Computed values

crystal, space group, case, functional, remark, result
CaPtAs, P-6m2, "(11-20) surface, 6.3 Å film", LDA, -, density of states within about 0.2 eV of the Fermi level 0.343 states/eV per atom
In2Te, Cmcm, "(010) surface, 19.4 Å film", LDA, -, density of states within about 0.2 eV of the Fermi level 0.372 states/eV per atom
V3Au2, I4/mmm, "(110) surface, 6.5 Å film", PBEsol, -, density of states within about 0.2 eV of the Fermi level 0.777 states/eV per atom
Ni2AgSi, P4/mmm, "(110) surface, 5.8 Å film", HSE06, -, density of states within about 0.2 eV of the Fermi level 0.314 states/eV per atom
VCoSi, P63mc, -, HSE06, -, density of states within about 0.2 eV of the Fermi level 0.160 states/eV per atom
SrMgAu2Ge2, P-3m1, "(11-20) surface, 8.9 Å film", LDA, doubtful, density of states within about 0.2 eV of the Fermi level 0.523 states/eV per atom
In2TaTi, "P4/mmm, #123", -, PBEsol, -, density of states within about 0.2 eV of the Fermi level 0.593 states/eV per atom; mean Fermi velocity 3.818 10⁵ m/s; shear modulus (Hill average) 60.52 GPa; Young's modulus (Hill average) 157.3 GPa; elastic constant C11 254.3 GPa; elastic constant C12 51.97 GPa
NiW2B2(010), "Immm, #71", 6.8 Å slab, HSE06, doubtful, density of states within about 0.2 eV of the Fermi level 0.198 states/eV per atom
Cd2Au4Ca, "I4/mmm, #139", -, r2SCAN+SOC, -, density of states within about 0.2 eV of the Fermi level 0.263 states/eV per atom
vanadium diboride, -, "slab model of the (10-11) surface, ~8 Å thick, outermost V replaced by Ti", HSE06, -, density of states within about 0.2 eV of the Fermi level 0.172 states/eV per atom
HfTaAg, P4/nmm, -, r²SCAN, -, density of states within about 0.2 eV of the Fermi level 0.802 states/eV per atom
MnP-type tungsten monophosphide(110), -, 4.2 Å slab, PBEsol, -, density of states within about 0.2 eV of the Fermi level 0.522 states/eV per atom